Simulation summary

Formula, Symmetry, measured, Functional, Result
AgAlGeSe4, I-4, -, DFT-HSE06, computed direct gap E_g^dir 2.51 eV
platinum aluminum germanide Pt2Al2Ge, P-3m1, -, DFT-r2SCAN, mass density 10.43 g cm⁻³; DOS(E_F) 0.249 per eV per atom
potassium copper sulfide KCuS2, Cmcm, -, DFT-r2SCAN, magnetic moment 0.00 μ_B/atom
α-germanium monosulfide, -, -, r²SCAN+rVV10, average effective mass of the heavier carrier 1.04 m_e
PtTi3N2, P63/mmc, -, anisotropic Eliashberg theory in PBEsol, T_c (aniso. Eliashberg) 0.9 K
F4Ge2SSe, Imm2, -, r²SCAN+D4, magnetic moment 0.00 μ_B/atom
AsGaO8P2, P1, -, DFT-r2SCAN, mass density 3.32 g cm⁻³; cohesive energy E_c 4.99 eV/atom
ReNCl4, I4, -, DFT-HSE06, computed direct gap E_g^dir 2.09 eV
B3 beryllium telluride, -, "electronic permittivity 7 (zinc blende, 298 K, infrared reflection)", DFT-r2SCAN, high-frequency relative permittivity 6.88; lowest zone-centre optical mode frequency 455 cm^-1; highest zone-centre vibrational frequency including the LO shift 496 cm^-1; dielectric factor 1/ε∞ − 1/ε0 in the Fröhlich coupling 0.0231
cesium manganese arsenide CsMn4As3, P4/mmm, -, r²SCAN+rVV10, electron band mass 1.32 m_e
B4Nd3O12Y, Pm, -, "a learned potential, at 300 K with vibrations, on a structure that the potential relaxed and DFT didn't", MLIP atomic volume at 300 K with phonon contributions 11.40 A^3/atom
iron gallium telluride FeGaTe2, C2/m, -, r²SCAN+rVV10, max. atomic moment 3.13 μ_B; saturation magnetization 0.00 T; energy advantage of parallel spin alignment over the best alternative arrangement -123 meV per magnetic atom